Simulation summary

[DFT (r2SCAN)] GdMg₄CuAg₄ (space group #83): density = 6.60 g/cm³, energy above competing phases = 71 meV/atom, cohesive energy = 2.77 eV/atom, states at Fermi level = 0.37 per eV per atom
[DFT-PBE] hP6-tungsten diboride, spin-paired calculation: density = 11.83 g/cm³, cohesive energy = 7.33 eV/atom, states at Fermi level = 0.11 per eV per atom [measured: WB2 (phase not stated): density 13 g/cm³]